DFT results

## Te2Se, neutral Te vacancy (6-fold site) in a sheet, 48-atom cell, Se-rich
DFT-PBEsol results
formation enthalpy: 0.86 eV

## Mg2Pb4S5Se (Pmm2), neutral S vacancy (site 2 of 5), 24-atom cell, from the pure elements
LAK results
remark: doubtful: it includes the strain energy of another functional's geometry
formation enthalpy: 2.59 eV

## InGa5As3Sb3 (Pmm2), neutral Ga vacancy (site 3 of 5), 24-atom cell, from the pure elements
DFT (LDA) results
remark: doubtful: it includes the strain energy of another functional's geometry
formation enthalpy: 2.12 eV

## AlB5P4As2 (P3m1), neutral As vacancy (3-fold site), 36-atom cell, from the pure elements
DFT-r2SCAN results
formation enthalpy: 2.74 eV

## Pt₂Cu₃ (#84), neutral Pt vacancy defect (VPt), 40-atom cell, Cu-rich
optB88-vdW results
remark: doubtful: it includes the strain energy of another functional's geometry
formation enthalpy: 1.01 eV

## ScZr2Au6 (C2/m), neutral Zr-on-Au antisite (next to 5 Au, 1 Sc and 4 Zr), 27-atom cell, from the pure elements
DFT-HSE06 results
remark: doubtful: it includes the strain energy of another functional's geometry
formation enthalpy: 1.64 eV

## BaCaCuAl (#160), neutral Cu vacancy defect (VCu), 28-atom cell, from the pure elements
DFT-r2SCAN results
formation enthalpy: 0.95 eV

## TaW₂MoS₈ (#8), neutral S vacancy defect (VS) (site 4 of 8), 24-atom cell, from the pure elements
mBEEF results
remark: doubtful: it includes the strain energy of another functional's geometry
formation enthalpy: 2.94 eV